Formula & System & Functional & Remark & Result \\
\hline
neutral Na atom interacting with a neutral Ba atom in vacuum & lowest state found, referenced to the free atoms & scalar-relativistic ωB97M-V & not checked against measurements & interaction energy (0.5 Å apart) 1153.0 eV; interaction energy (0.6 Å apart) 683.6 eV; interaction energy (0.7 Å apart) 420.4 eV; interaction energy (0.8 Å apart) 259.6 eV; interaction energy (0.9 Å apart) 164.9 eV; interaction energy (1 Å apart) 109.2 eV \\
neutral V atom interacting with a neutral Pb atom in vacuum & lowest state found, referenced to the free atoms & scalar-relativistic CCSD(T) & not checked against measurements; lacks spin-orbit coupling, which matters here; less sure, as one determinant describes the pair poorly & interaction energy (1.6 Å apart) 16.59 eV \\